Compound  Symmetry  Method  Mean Bader charge (La) [e]  Mean Bader charge (Co) [e]  Mean Bader charge (N) [e]
monoclinic LaCoN3  C2/m  r2SCAN  1.89  0.53  -0.81